HgB₂SnO₆ (R3̄), neutral missing O atom (v_O), 40-atom cell, μ_i = μ_i(pure element)
functional: MACE-MPA-0 (machine-learned potential)
defect formation enthalpy ΔH_f: 4.88 eV

ordered Hf₂In₀.₅Ga₀.₅ (P4/mcc), neutral Hf-on-Ga antisite defect (Hf_Ga), 24-atom cell, μ_i = μ_i(pure element)
functional: r²SCAN+rVV10
remark: doubtful: it includes the strain energy of another functional's geometry
defect formation enthalpy ΔH_f: 2.24 eV

PdCuTe4 (P2/m), neutral H interstitial, 24-atom cell, from the pure elements
functional: DFT-PBEsol
defect formation enthalpy ΔH_f: 0.67 eV

Ga7PAs2Sb4 (Imm2), neutral Sb vacancy (site 1 of 4), 28-atom cell, from the pure elements
functional: DFT-HSE06
remark: doubtful: it includes the strain energy of another functional's geometry
defect formation enthalpy ΔH_f: 3.08 eV

BaMg6Ag4 (P-6m2), neutral Mg vacancy (11-fold site), 33-atom cell, from the pure elements
functional: DFT-HSE06
remark: doubtful: it includes the strain energy of another functional's geometry
defect formation enthalpy ΔH_f: 1.16 eV

ordered Cd₀.₃₇₅Hg₀.₂₅Zn₀.₃₇₅S (P3m1), neutral Cd-on-Zn antisite defect (Cd_Zn) (site 3 of 3), 48-atom cell, μ_i = μ_i(pure element)
functional: DFT-r2SCAN
defect formation enthalpy ΔH_f: 0.13 eV

Sn₃Al₂Zn₃N₈ (Pm), neutral missing N atom (v_N) (site 3 of 8), 32-atom cell, μ_i = μ_i(pure element)
functional: PET-OMAD-S (machine-learned potential)
defect formation enthalpy ΔH_f: 2.15 eV

Cu₂Fe₂La₃Si₄ (Immm), neutral missing Fe atom (v_Fe), 33-atom cell, μ_i = μ_i(pure element)
functional: DFT-HSE06
remark: doubtful: it includes the strain energy of another functional's geometry
defect formation enthalpy ΔH_f: 0.45 eV

Al₃Ga₂InSb₆ (Pm), neutral missing Ga atom (v_Ga) (site 1 of 2), 48-atom cell, μ_i = μ_i(pure element)
functional: DFT-PBEsol
remark: doubtful
defect formation enthalpy ΔH_f: 1.96 eV

Zn₄Ag₈La (C2/m), neutral Ag-on-Zn antisite defect (Ag_Zn), 26-atom cell, μ_i = μ_i(pure element)
functional: r²SCAN+D3(BJ)+SOC
remark: doubtful: it includes the strain energy of another functional's geometry
defect formation enthalpy ΔH_f: 0.24 eV

Sr3Al2Hf3O12 (R3), neutral Al vacancy (site 1 of 2), 40-atom cell, from the pure elements
functional: DFT-HSE06
defect formation enthalpy ΔH_f: 11.94 eV

GaCoFeSi (F4̄3m), neutral Ga-on-Fe antisite defect (Ga_Fe), 32-atom cell, μ_i = μ_i(pure element)
functional: r²SCAN+rVV10
remark: doubtful
defect formation enthalpy ΔH_f: 2.06 eV

Rh₂LaCa (P4/mmm), neutral missing Rh atom (v_Rh), 32-atom cell, μ_i = μ_i(pure element)
functional: PET-OMAD-S (machine-learned potential)
defect formation enthalpy ΔH_f: 0.18 eV

CrNaSe₂ (P3̄m1), neutral missing Na atom (v_Na), 36-atom cell, μ_i = μ_i(pure element)
functional: PET-OMat-S (machine-learned potential)
defect formation enthalpy ΔH_f: 1.66 eV

In₂KClBr₂ (I4/mmm), neutral missing K atom (v_K), 30-atom cell, μ_i = μ_i(pure element)
functional: PET-OMAD-S (machine-learned potential)
defect formation enthalpy ΔH_f: 2.28 eV

Ag₇Pt₅ (Pm), neutral missing Pt atom (v_Pt) (site 1 of 5), 36-site supercell, μ_Ag at the Ag-rich limit
functional: DFT-HSE06
remark: doubtful: it includes the strain energy of another functional's geometry
defect formation enthalpy ΔH_f: 1.52 eV